CoAl$_6$Ge$_2$ (No. 189) | r²SCAN | ε$_2$^inter(3 eV): 40 | ε$_2$^inter(5 eV): 6.8
ScPd$_2$Ga (No. 225) | r²SCAN | ε$_2$^inter(3 eV): 8.3 | ε$_2$^inter(5 eV): 8.8